Simulation summary

With hybrid DFT (HSE06), we obtain for Nb_Hf–Si_Hf in m-hafnium oxide (charge -2, spin 1/2, about C1 symmetry, nucleus: Nb with 7 O at 2.09 to 2.30 Å, part of the defect and with the most spin) (remark: transition-metal guests' couplings missed their lab check; may be spin-contaminated; much of the isotropic part may be the PAW potential's error; the PAW potential put a test molecule's isotropic part far off; the orbital term is left out, and may be large) a ⁹³Nb principal hyperfine coupling constant of smallest magnitude of -409 MHz, a principal component of A(⁹³Nb) with the second-largest absolute value of -531 MHz, a largest-magnitude principal value of the ⁹³Nb hyperfine tensor of -624 MHz and a core contribution to the ⁹³Nb Fermi contact term of -88.5 MHz.